Computed values

| formula | space group | case | theory | remark | result |
|---|---|---|---|---|---|
| reaction of adsorbed WF$_6$ with adsorbed BH$_2$ to form adsorbed WF$_5$ and BH$_2$F on W(110) | - | - | RPBE//rev-vdW-DF2 | this method puts whole depositions too far uphill; an adsorbed state has a lower form, perhaps behind a barrier | reaction energy (each species adsorbed separately) -1.39 eV |
| surface reaction CH$_2$CC* → CHCC* + H* on the Ni-terminated δ-Ni$_2$Si(100) surface (axes b < a < c) | - | - | harmonic transition-state theory on rev-vdW-DF2 | this method missed its lab check on barriers | log10 of the forward rate constant in s⁻¹ (200 °C) 4.6; log10 of the forward rate constant in s⁻¹ (300 °C) 6.2; log10 of the forward rate constant in s⁻¹ (400 °C) 7.2; log10 of the backward rate constant in s⁻¹ (300 °C, per site at unit coverages) 8.3 |
| polar orthorhombic (Pca21) HfO2 with Sc on 9.38% of the cation sites and P on 9.38% of the cation sites | - | stress-free, one quasi-random Hf26Sc3P3O64 cell | DFT-LDA | not checked against measurements | Hill bulk modulus 181 GPa; Hill shear modulus 85 GPa |
| gas-phase dissociation ZrCpBr3 → ZrBr3 + Cp | - | - | B2GP-PLYP-D3(BJ)//ωB97X-D3(BJ) | not checked against measurements | bond dissociation energy at 0 K 4.49 eV |
| Ge (Fd-3m) with Si on 1.56% of the Ge sites (6.8×10²⁰ cm⁻³) | - | periodic array of neutral dopants, at the undoped r2SCAN lattice, no spin-orbit coupling, conduction band edge taken at L | LAK on r2SCAN geometries | not checked against measurements | dopant scattering potential for electrons (rms matrix element times cell volume, between states 0.96 Å⁻¹ apart and 0.02 eV from the band edge) 15 eV Å³ |
| α-Al$_2$O$_3$ | - | Pt substitutional on Al (Pt$_\text{Al}$), charge -3, atom: Pt with 3 O at 1.96 to 2.37 Å and 1 Al at 2.42 Å, part of the defect | r2SCAN ΔSCF | such values missed their lab check, which had only other elements | core-level Pt 4f binding-energy shift (relative to Pt on Al's site at charge +1) -7.96 eV; initial-state part of the Pt 4f shift (relative to Pt on Al's site at charge +1) -8.25 eV; final-state (screening) part of the Pt 4f shift (relative to Pt on Al's site at charge +1) 0.29 eV |
| Si(100)-(2×1):F with one F on each dimer atom | - | etch step (*Si)2(*SiF)Si• + SF6(g) → (*Si)2(*SiF)SiF + SF5(g) (the dangling bond taking F from SF6), surface unit cell of 1.18 nm² | rev-vdW-DF2//r2SCAN+rVV10 | r2SCAN+rVV10 missed its lab check on barriers; its electronic state is in doubt; semilocal DFT tends to lower or remove radicals' barriers | reverse barrier (from the adsorbed products) 1.76 eV |
| amorphous HfO$_2$ surface at a coverage of 6.7 OH per nm² | - | F atom (bonded to B; accepting an H bond from O; one of 2 alike) of intact adsorbed BF3, coverage 0.84 × 10¹⁴ cm⁻² | HSE06 ΔSCF on r2SCAN+rVV10 geometries | its lab check passed, but had no case like this; one small patch, and a learned potential made the glass; a bond of the surface opens | core-level F 1s binding energy (from the vacuum level of the adsorbate-free surface, calibrated to one measured line) 690.82 eV |
| O-vacancy defect near the interface of an amorphous SiO$_2$ film on amorphous InGaZnO$_4$ | - | 2.2 Å into the amorphous InGaZnO4 from interface 1, total charge +1, reaction: H in the O vacancy → the vacancy + H on a nearby anion | r2SCAN + harmonic transition-state theory | one path at one site in one model; may include a change elsewhere in the stack; the products have a lower arrangement; only H's modes are counted; no tunnelling; not checked against measurements | kinetic isotope effect on the reverse rate, hydrogen over deuterium (at 125 °C) 5.3; kinetic isotope effect on the reverse rate, hydrogen over deuterium (at 400 °C) 2.8 |
| heavily B-doped 4H-SiC (P6_3mc) with 2.78% substitution on the Si sublattice (1.3×10²¹ cm⁻³) | - | charge-neutral periodic doping, hexagonal site bonded to 4 carbon atoms, cell fixed to the undoped r2SCAN lattice, dopant site symmetry 3m, no spin-orbit interaction | r2SCAN meta-GGA | not checked against measurements; another form is close in energy, and other methods may prefer it | Fermi level below the valence band edge (undoped host with as many holes in rigid bands) 0.197 eV; density of states at the Fermi level (undoped host with as many holes in rigid bands) 1e+22 per eV per cm³ |
| Hacac adsorbed on Al-terminated θ-CuAl2(001) | - | Hacac: acetylacetone (enol) | r2SCAN+rVV10//rev-vdW-DF2 | the same calculation in rev-vdW-DF2 missed its lab check | adsorption energy (negative if bound) -2.10 eV; formation energy (against CH4(g), H2O(g) and H2(g)) 3.92 eV |
| [Mn(H$_2$O)$_6$]²⁺ + C$_2$H$_4$NO$_2$⁻ = [Mn(C$_2$H$_4$NO$_2$)(H$_2$O)$_4$]⁺ + 2 H$_2$O (aqueous) | - | ligand, in any protonation state: glycinate | r2SCAN-D4/SMD//B3LYP-D4 with 12 explicit outer waters | the same calculation in ωB97M-V/SMD missed its lab check; the method's mean absolute error on like measurements is 1.9 log units | log10 of the binding constant at 25 °C 4.9 |
| RhTe2 | Pa-3 | r2SCAN structure | LAK + Boltzmann transport with a constant mean free path | the same calculation in r2SCAN missed its lab check | apparent carrier density from the size of the mean Hall coefficient at 295 K 3.49 ×10²² cm⁻³; Hall mobility at 295 K per nm of mean free path 1.18 cm²/(V s) |
| gaseous AlMe2(OiPr)⁻ | - | doublet, anion of: isopropoxodimethylaluminium (DMAI) | ωB97X-D3(BJ) | the ion is at best metastable | shortest Al-C distance (center to ligand) 1.999 Å; longest Al-C distance (center to ligand) 2.010 Å; Al-O distance 1.778 Å; C-Al-C angle 113 degrees; smallest C-Al-O angle 107 degrees; largest C-Al-O angle 110 degrees |
| alpha-quartz SiO$_2$ | P3$_2$21 | As–F complex (As$_\text{Si}$–F$_\text{O}$), charge +1, spin 1/2, about C1 symmetry, nucleus: Si with 4 O at 1.59 to 1.67 Å, 3.02 Å from the atom with the most spin | PBEsol on HSE06 geometries | this charge is never the stable one | net spin on the atom (in its Voronoi cell) 0.001 electrons |
| InGaZnO$_4$ (amorphous, quench rate = 270 K/ps) | - | 96 O atoms, pristine structure from quench run 8 | HSE06 on r2SCAN geometries | such values missed their lab check; a learned potential made the glass | mean size of the quadrupole coupling C_Q of ¹⁷O (over all) 3.94 MHz; mean size of the quadrupole coupling C_Q of ¹⁷O (over the 53 bonded to 3 metals) 4.81 MHz; mean size of the quadrupole coupling C_Q of ¹⁷O (over the 42 bonded to 4 metals) 2.84 MHz |